DFT results

## Y-Ru-Au compound Y3Ru2Au (P4/mmm)
DFT-r2SCAN results
remark: doubtful: it includes the strain energy of another functional's geometry
formation energy: -0.58 eV per atom

## CsBiH (C2/m)
DFT-r2SCAN results
calculated smallest direct gap: 0.490 eV